Computed values

Task: estimate the GGA-PBE result for NbTaCN (Pmn21, #31).
Answer: atomic volume 11.2 Å^3/atom

Task: estimate the GGA-PBEsol result for Bi3Sb (R3m).
Answer: min. optical phonon freq. at Γ (imag. as negative) 48.89 1/cm

Task: estimate the PET-MAD-S 1.6 (machine-learned potential) result for Sn3TiO8 (Immm, #71) (uniaxially strained by -3% along [100]).
Answer: min. optical phonon freq. at Γ (imag. as negative) 95.09 1/cm

Q: What does PET-OMAD-S (machine-learned potential) give for SnNaP (P63mc, #186)?
A: The VRH shear modulus G is 17.93 GPa, the isotropic Young's modulus in the Voigt–Reuss–Hill (VRH) scheme is 44.97 GPa, the elastic constant C11 is 70.72 GPa, the elastic constant C12 is 18.95 GPa, the elastic constant C13 is 15.62 GPa and the elastic constant C33 is 41.83 GPa.

Q: What does GGA-PBE give for ordered Mg0.75Zn0.25O (R-3m, #166)?
A: The bulk modulus K is 156 GPa.

Q: What does GGA-PBEsol give for Co2TiZrSb2 (P-4m2, #115) (remark: doubtful)?
A: The effective mass of electrons is 1.76 m₀.

Q: What does WC give for MgBa2Br6 (P-3m1, #164)?
A: The atomic volume is 33.0 Å^3/atom.

Q: What does PET-MAD-S 1.6 (machine-learned potential) give for Al4RhPt (P4/mmm, #123) (uniaxially strained by +4.5% along [100])?
A: The energy relative to the unstrained structure is 23.22 meV/atom and the tension-positive uniaxial stress is 9.489 GPa.

Q: What does PBE0 give for ordered MgS0.5Se0.5 (P-4m2, #115)?
A: The calculated band-gap energy is 4.52 eV.

Q: What does SCAN give for TiMoAl2 (Amm2)?
A: The density of states within about 0.4 eV of the Fermi energy is 0.653 states/eV per atom.

Q: What does PET-OMAD-S (machine-learned potential) give for TiPbO2Te (I4mm, #107)?
A: The atomic volume is 17.1 Å^3/atom.

Task: estimate the r²SCAN result for HfNb4N5 (I4/mmm).
Answer: density of states within about 0.2 eV of the Fermi energy 0.351 states/eV per atom